Simulation summary

Calculations on NiRu5Al6 intermetallic (space group #71) with r²SCAN yield a shear modulus G of 114 GPa and an E-modulus of 290 GPa.